[PET-OMAD-S (machine-learned potential)] CsBrF (I4/mmm), -0.75% biaxial strain in the (001) plane: volume per atom = 29.4 A^3/atom
[PBE] tetragonal BaSrRu₂O₆ (No. 123): volume per atom = 12.8 A^3/atom